r²SCAN run on Nb3Al8 in C2/m, No. 12, (100) surface, 13.8 Å thick layer finished: electronic DOS in a window of about ±0.2 eV centered on the Fermi energy = 0.344 states/eV per atom
HSE run on Cs3TaS2Se2 in Fmm2, No. 42 finished: calculated electronic band gap = 3.41 eV
GGA-PBEsol run on Mo3Ru2Ni in P-6m2, No. 187, (11-20) surface, 8.2 Å thick layer finished: workfunction = 4.23 eV
rev-vdW-DF2 run on BaSrGe3 in Cmcm, No. 63, (001) surface, 6.3 Å thick layer (remark: doubtful: it includes the strain energy of another functional's geometry) finished: surface energy per unit area = 0.65 J/m2
r²SCAN run on stannite copper zinc germanium selenide in I-42m, No. 121, Ta substitutional on Cu, 1/8 substitution finished: ΔE_sub = 1.85 eV
SCAN run on CsHBr2 in I4/mcm, No. 140 finished: hole eff. mass (directional harmonic avg.) = 1.247 m_0
optB86b-vdW run on TiPtO4 in I41md, P substituting for O (next to 2 Pt and 1 Ti), 1 in 24 finished: total spin magnetic moment of the cell = 0.907 μB, largest local spin magnetic moment μ_spin = 0.248 μB
PET-MAD-S 1.6 (machine-learned potential) run on ordered HgS0.4Se0.4Te0.2 in I-4m2, No. 119, (100) surface, 6.5 Å thick layer finished: surface energy per unit area = 0.24 J/m2
GGA-PBEsol run on Ag5Cu2 in C2/m, No. 12, neutral Ag antisite on the Cu site, 35-atom supercell, Cu-rich conditions finished: E_form = -0.02 eV
r²SCAN run on zinc-blende copper(I) iodide, (110) surface, 12.6 Å thick layer finished: ionization energy = 4.81 eV [observed: CuI (F-43m): ionisation energy = 6 eV (photoemission threshold)]
optB88-vdW run on titanium monoselenide (TiSe) in P-6m2, No. 187 finished: electronic DOS in a window of about ±0.4 eV centered on the Fermi energy = 0.426 states/eV per atom
r²SCAN run on Co2Cu5 in C2/m, No. 12, (100) surface, 4.1 Å thick layer finished: calculated electronic band gap = 0.00 eV
LDA run on Mn2ZnGa in Fm-3m, No. 225 finished: electronic DOS in a window of about ±0.2 eV centered on the Fermi energy = 1.058 states/eV per atom, mean Fermi speed = 2.390 10⁵ m/s, DOS spin polarization near EF = -29.27 %, largest local spin magnetic moment μ_spin = 2.575 μB
GGA-PBEsol run on BaAuIn3 in I4mm, No. 107, neutral Ba antisite on the In site (4-fold site), simulation box of 25 atoms finished: electronic DOS in a window of about ±0.4 eV centered on the Fermi energy = 0.421 states/eV per atom
HSEsol run on Sc4AgZn in P4/mmm, No. 123, (110) surface, 6.9 Å thick layer finished: calculated electronic band gap = 0.00 eV
r²SCAN run on Sc3ZrO in Cm, No. 8, neutral missing Zr atom (12-fold site), simulation box of 30 atoms finished: electronic DOS in a window of about ±0.4 eV centered on the Fermi energy = 1.015 states/eV per atom
TM run on BaZn2GeSi in I4mm, No. 107, neutral Si antisite on the Zn site, relative to the pure elements, supercell of 25 atoms (remark: doubtful: it includes the strain energy of another functional's geometry) finished: E_form = 0.80 eV
r²SCAN run on CaYS2 in P63/mmc finished: lattice parameter along the a axis = 3.907 Å, cell length c = 13.37 Å, ρ = 3.630 g cm⁻³, average nearest-neighbor distance ⟨dNN⟩ = 2.787 Å, closest atom–atom distance = 2.766 Å
LDA run on Sc6PAs5 in C2/m, No. 12, (010) surface, 17.1 Å thick layer finished: electronic DOS in a window of about ±0.2 eV centered on the Fermi energy = 0.203 states/eV per atom
PET-OMAD-S (machine-learned potential) run on Ti3Au3Zn3AlGa2 in P-1 finished: Hill-averaged shear modulus GH = 47.62 GPa, Young's modulus (Voigt–Reuss–Hill average) = 126.7 GPa, frequency of the highest optical mode at Γ in the computed cell = 337.3 cm⁻¹, mixing enthalpy with respect to Pmmm TiAuZnGa and Pmmm TiAuZnAl = 0.913 meV/atom, Poisson's ratio νH in the Hill approximation = 0.330, longitudinal sound speed in the polycrystalline material = 4.353 km s⁻¹
HSE run on RbLaS2 in R-3m, No. 166, (11-20) surface, 8.5 Å thick layer finished: average nearest-neighbor distance ⟨dNN⟩ = 2.899 Å, slab thickness d between the centres of the outermost atoms = 6.688 Å, closest atom–atom distance = 2.718 Å
r²SCAN run on SiP2O7 in P21/c, Ga substituting for Si, 1 in 4 finished: ΔE_sub = 4.42 eV
AM05 run on Ba8AuAg3 in R-3m, No. 166, neutral Au antisite on the Ag site, relative to the pure elements, supercell of 24 atoms (remark: doubtful: it includes the strain energy of another functional's geometry) finished: E_form = -1.05 eV
HISS+SOC run on Na2PtS2 in Immm, No. 71, (010) surface, 6.6 Å thick layer finished: calculated electronic band gap = 2.97 eV